compound; symmetry; case; theory; remark; surface energy [J/m²]; measured
hexagonal WC (10-10) surface; P-6m2; -; r²SCAN; -; 3.96; WC (P-6m2): mean surface energy = 2.8 J/m²
SrLa5In6; Immm; (323) surface; r²SCAN; perhaps lowered by a distortion; 0.81; -
Y5AsS4 (010) surface; Immm; -; r²SCAN; -; 0.71; -
In7Mg2 (0001) surface; P-31m; -; r²SCAN; -; 0.48; -
Na2Cu2HfS4; C2/m; (20-1) surface; r²SCAN; -; 0.34; -
CdHg2Te2Se (100) surface; Cmc21; -; r2SCAN+rVV10; -; 0.23; -
Al3AuHf2 (11-23) surface; R-3m; -; r²SCAN; -; 1.88; -
Sc2Ge2O7; Fd-3m; (110) surface; r²SCAN; may be polar; 1.71; -
Tl2SeBr2Cl4; I4/m; (301) surface; r²SCAN; -; 0.09; -
AlHg2AgSe4 (105) surface; I-4; -; r²SCAN; -; 0.31; -
ZnMg4Ca (101) surface; Pmma; -; r²SCAN; -; 0.79; -
layered perovskite Ta2LaRbO7 (001) surface; -; -; r²SCAN; -; 0.27; -
Nb6Si5 (110) surface; Ibam; -; r²SCAN; -; 2.11; -
Al2SeO6; P42/mnm; (210) surface; r²SCAN; may be polar; 1.51; -
AuMg2 (101) surface; I4/mcm; -; r²SCAN; -; 0.90; -
BiIn4P3 (111) surface; Amm2; -; r2SCAN+rVV10; -; 0.70; -
Sc2RuIr; Fm-3m; (311) surface; r²SCAN; -; 2.35; -
Au3Pd (213) surface; I4/mmm; -; r2SCAN+rVV10; -; 1.56; -
zincblende MnTe (331) surface; -; -; r²SCAN; may be polar; 0.48; -
Zn2CaSb2 (10-11) surface; P-3m1; -; r²SCAN; -; 0.35; -
Cd15Sr2Na2 (01-12) surface; R-3m; -; r²SCAN; perhaps lowered by a distortion; 0.56; -
Ca2Ga3Ge; P3m1; (01-13) surface; r²SCAN; -; 0.88; -
Al2Sr3O6 (001) surface; P21; -; r²SCAN; may be polar; 1.44; -
MnRhSb6; C2/m; (001) surface; r²SCAN; -; 0.69; -